First-principles data

At the ωB97X-D3(BJ) level, gaseous HfF3(OH)⁻ (doublet, anion of: trifluoro(hydroxo)hafnium) shows a distance from the Hf centre to the nearest ligand F atom of 1.976 Å, a max. central atom-ligand distance d(Hf-F) of 1.998 Å, a Hf–O distance of 2.016 Å, a minimum bond angle θ(F–Hf–F) of 92 degrees, a ∠(F–Hf–F)_max of 168 degrees and a smallest F–Hf–O valence angle of 90 degrees.